Simulation summary

r²SCAN+rVV10 run on cubic Ti3AlN(100)/cubic Ti3InN(100) stack finished: work of interfacial separation = 4.65 J m⁻², shortest nearest-neighbor distance across the interface = 2.03 angstrom, ΔΦ (Ti3AlN relative to Ti3InN) = 0.174 eV
r²SCAN+rVV10 with HSE06 band edges run on P63/mmc NbSe2(0001) on P42/mnm TiO2(100) (remark: this method failed a lab check: a barrier's change between two metals on one substrate) finished: electron barrier height = 0.826 eV, hole barrier height = 2.55 eV